Simulation summary

We ran N12 on the H2MnOCl2 (100) surface in Pnma, No. 62 (film 4.4 angstroms in thickness) (remark: doubtful: it includes the strain energy of another functional's geometry) and found that its surface energy is 0.1 J/m^2.
When neutral antisite S on the Pt sublattice (S_Pt) (site 2 of 3) in SnPt3S4Se4 in P3m1, No. 156 (48 atoms per supercell, pure elements as reference) is calculated with r2SCAN+rVV10, the E_form is 2.1 eV.
When CrIr3 in Pm-3m is calculated with MS-PBEl, the N(E) within ~0.4 eV of E_F is 0.712 states/eV per atom, the DOS spin polarization near E_F is 30.56 % and the max. atomic spin moment m_s is 2.130 Bohr magnetons.
We ran HSE06 on HfRhSn in P-62c, No. 190 and found that its N(E) within ~0.4 eV of E_F is 0.252 states/eV per atom.
When the CoGeTe (001) surface in Pbca, No. 61 (film 16.5 angstroms in thickness) is calculated with PBEsol, the valence band maximum below the vacuum level is 4.8 eV.
We ran r2SCAN on the Ni2ZnAl2 (0001) surface in P-3m1, No. 164 (film 14.6 angstroms in thickness) and found that its N(E) within ~0.2 eV of E_F is 0.469 states/eV per atom.
When BeZnSn2As4 in I-4, No. 82 is calculated with PBEsol, the second-order elastic constant C13 is 46.53 GPa, the second-order elastic constant C33 is 100.6 GPa, the second-order elastic constant C44 is 47.70 GPa, the Poisson's ratio ν_H in the Hill approximation is 0.256, the polycrystalline longitudinal elastic wave velocity v_l is 4.582 km/s and the aggregate shear-wave velocity V_S is 2.623 km/s.
When a (110) film of CaMgYZn (about 10 Å thick, with Sc for the outermost Ca) is calculated with vdW-DF3-opt1 (remark: doubtful), the N(E) within ~0.2 eV of E_F is 1.172 states/eV per atom.